tetragonal CuSnAs2 in #122 by r²SCAN -> mean net atomic charge of Cu from Bader analysis 0.22 e, mean net atomic charge of Sn from Bader analysis 0.74 e, mean net atomic charge of As from Bader analysis -0.48 e
tetragonal VFe4Pd5 in #123 by r²SCAN -> mean net atomic charge of V from Bader analysis 0.98 e, mean net atomic charge of Fe from Bader analysis 0.56 e, mean net atomic charge of Pd from Bader analysis -0.64 e
hexagonal La3RuAl3Si2 in #189 by r²SCAN -> mean net atomic charge of La from Bader analysis 1.34 e, mean net atomic charge of Ru from Bader analysis -2.55 e, mean net atomic charge of Al from Bader analysis 0.73 e, mean net atomic charge of Si from Bader analysis -1.82 e
orthorhombic ZrFeSi in #62 by r²SCAN -> mean net atomic charge of Zr from Bader analysis 1.48 e, mean net atomic charge of Fe from Bader analysis -0.19 e, mean net atomic charge of Si from Bader analysis -1.29 e